Calculations on tetragonal Co4Pt5In (P4/mmm, #123) with LDA (VWN) yield a net magnetization of 0.89 μB/atom.